Task: estimate the r2SCAN+rVV10//rev-vdW-DF2 result for the reaction Zr(CH3)2Cp2* → Zr(CH2)(CH3)Cp2* + H* on Al-terminated D023-ZrAl3(110) (remark: this method puts whole depositions too far uphill).
Answer: reaction energy (each species adsorbed separately) -0.75 eV

Q: What does HSE06 ΔSCF on r2SCAN+rVV10 geometries give for an O atom (in C5H5F3O2; bonded to C, and to Si of the surface; accepting an H bond from O) of reacted trifluoroacetylacetone (enol) (turned into C6H8F3O2 (with CH3 from the slab, on Si)) on silylated SiO2 (α-cristobalite, (101) face) with 2.4 –OSi(CH₃)₃ and 2.4 residual OH per nm² (coverage 0.61 × 10¹⁴ cm⁻²) (remark: not checked against measurements; one of several forms of this termination; other products may be lower)?
A: The core-level O 1s binding-energy shift (relative to O bonded to C in gaseous Htfac) is -1.00 eV.

Q: What does r2SCAN+rVV10 give for (0001)-oriented wurtzite AlN between shorted (110)-oriented tungsten electrodes (8 cation planes thick, bcc W strained to fit the film, abrupt single-domain model, polarized from bottom to top, with one N vacancy in the layer of cation plane 3 from the bottom, one per 42 Å², neutral cell, planes counted from the interface that the polarization points away from) (remark: not checked against measurements)?
A: The density of states at the Fermi level in cation plane 7 is 0.0036 per eV per cation and the density of states at the Fermi level in cation plane 8 is 0.020 per eV per cation.

Q: What does r2SCAN+rVV10//rev-vdW-DF2 give for the reaction Rh(C2H4)2(acac)* → Rh(CH3C(O)CHC(CH2)O)(C2H4)2* + H* on Rh(211) precovered with 11.2 B per nm² (1.78 nm² cell, acac: acetylacetonate) (remark: the same calculation in rev-vdW-DF2 missed its lab check on clean surfaces' barriers; the slab's lower magnetic state isn't used)?
A: The activation barrier from the adsorbed reactant is 0.64 eV and the energy of the transition state relative to the gas-phase reactant is -2.65 eV.

Q: What does RPBE on r2SCAN geometries give for Bi diffusion via vacancies in WC (space group No. 187) (occupying the C lattice site, associated with a missing C atom) (remark: the same calculation in r2SCAN missed its lab check)?
A: The activation energy of diffusion at a fixed vacancy concentration is 3.67 eV.

Task: estimate the HSE result for a defect pair of In substituting for Zn and Ag substituting for Zn in wurtzite ZnO (space group No. 186) (minimum-energy configuration at every charge state) (remark: not checked against measurements).
Answer: lowest principal value of the elastic dipole (positive if it expands the crystal) (charge 0) 12.3 eV, middle principal value of the elastic dipole (positive if it expands the crystal) (charge 0) 14.0 eV and highest principal value of the elastic dipole (positive if it expands the crystal) (charge 0) 14.1 eV

Q: What does r²SCAN give for a Ga atom (neighbours O at 1.83, 1.83 and 1.84 Å; H at 1.60 Å; nearest metal Ga at 3.10 Å; 1.6 Å from the defect) at an O vacancy holding one H (charge +1; as H on metal; the missing O was bonded to 1 In and 2 Ga; nearest metals Ga at 1.7 Å, In at 2.0 Å, Ga at 2.6 Å, Ga at 3.3 Å and In at 3.4 Å) in amorphous ternary oxide containing indium and gallium in a mole ratio of 1 to 2 (remark: such values missed their lab check; a learned potential made the glass)?
A: The quadrupole coupling C_Q of ⁷¹Ga is -9.7 MHz and the field-gradient asymmetry η is 0.45.

Task: estimate the B3LYP-D4/C-PCM result for the reaction of H2SO4 with In(OH)2(H2O)–OIn(OH)2(H2O) (model compound for In2O3) that cleaves the In–O linkage in aqueous solution (pathway with the new ligand coordinating to the metal first, 3 additional explicit waters, preformed etchant complex at 1 mol/L) (remark: this method missed its lab check; the metal has fewer neighbors than in many solids, so may react far more easily than its film; the metal may hold too few waters; ωB97M-V's barriers on metals are below measured ones; forms with a further bridge, which can be much lower, were left out).
Answer: Gibbs energy rise at 25 °C (between the two points that set ωB97M-V's barrier) 57.4 kJ/mol